crystal	space group	theory	correction by the RPA to the formation energy [eV per atom]
half-Heusler TiIrSb	-	derived from our DFT code (r²SCAN) and from the RPA on formation and cohesion (on PBE's orbitals)	0.09
V2Mo	Fmmm	derived from our DFT code (r²SCAN) and from the RPA on formation and cohesion (on PBE's orbitals)	0.03
Ba2RuH6	Fm-3m	derived from our DFT code (r²SCAN) and from the RPA on formation and cohesion (on PBE's orbitals)	0.08
NaNbSe2	P63/mmc	derived from our DFT code (r²SCAN) and from the RPA on formation and cohesion (on PBE's orbitals)	0.00
YHSe	P-6m2	derived from our DFT code (r²SCAN) and from the RPA on formation and cohesion (on PBE's orbitals)	0.02
Cs2PtH6	Fm-3m	derived from our DFT code (r²SCAN) and from the RPA on formation and cohesion (on PBE's orbitals)	0.07
MgTiN2	R-3m	derived from ABINIT (r²SCAN) and from the RPA on formation and cohesion (on PBE's orbitals)	0.13